[PBEsol] PbRuO3 (Pm-3m), at 2.5 GPa: magnetic moment per atom = 0.23 μ_B/atom
[PBEsol] VZr7N8 (P-3m1): magnetic moment per atom = 0.12 μ_B/atom
[HSE06] Ba2CuTeO6 (I4/m), on the lattice of Sr2CuTeO6: magnetic moment per atom = 0.10 μ_B/atom
[vdW-DF-cx] PdCo7 (Fmmm): magnetic moment per atom = 1.47 μ_B/atom
[optB86b-vdW] SbVSe4 (P6_3/mmc): magnetic moment per atom = 0.17 μ_B/atom
[PBE] Hf2CrN3 (P-3m1): magnetic moment per atom = 0.35 μ_B/atom
[PBEsol] MnCrGa2 (Fm-3m): magnetic moment per atom = 1.05 μ_B/atom
[r2SCAN] Ba3CdV2O9 (P-3m1): magnetic moment per atom = 0.00 μ_B/atom